## (130)-oriented HfN4ThZr surface [Cmc21]
DFT-r2SCAN results
E_vac − E_VBM: 3.40 eV

## LaAsTe [Pnma], (111) surface
r2SCAN+rVV10 results
E_vac − E_VBM: 4.19 eV

## (110)-oriented cubic AgCl6Cs2Tl surface
r2SCAN+rVV10 results
E_vac − E_VBM: 6.58 eV

## MgSO4 [C2/m], (110) surface
r2SCAN+rVV10 results
E_vac − E_VBM: 7.13 eV

## (001)-oriented orthorhombic palladium diselenide surface
r2SCAN+rVV10 results
E_vac − E_VBM: 4.96 eV

## (100)-oriented Mg2S3Se5Sn3 surface [P213]
r2SCAN+rVV10 results
E_vac − E_VBM: 6.00 eV

## (11-2)-oriented CaO12W2Y4 surface [C2/m]
DFT-r2SCAN results
E_vac − E_VBM: 4.94 eV

## (10-10)-oriented GaInO3 II surface
DFT-r2SCAN results
E_vac − E_VBM: 6.18 eV

## indium(III) nitride (InN) [P42/mnm], (100) slab
DFT-r2SCAN results
E_vac − E_VBM: 5.24 eV

## (11-20)-oriented BeS2Zn surface [R3m]
DFT-r2SCAN results
E_vac − E_VBM: 6.35 eV

## (110)-oriented BiK3S3 surface [P213]
DFT-r2SCAN results
E_vac − E_VBM: 4.77 eV

## nickel dinitrate (Ni(NO3)2) [P-1], (01-2) slab
DFT-PBEsol results
E_vac − E_VBM: 6.66 eV

## NaTaO3 [R-3c], (01-12) surface
DFT-r2SCAN results
E_vac − E_VBM: 5.60 eV

## (01-12)-oriented AuS2Sc surface [R-3m]
DFT-r2SCAN results
E_vac − E_VBM: 5.94 eV

## (001)-oriented O6Si2Sn surface [P-1]
r2SCAN+rVV10 results
E_vac − E_VBM: 7.70 eV

## (001)-oriented As2BRb3 surface [Immm]
r2SCAN+rVV10 results
E_vac − E_VBM: 2.18 eV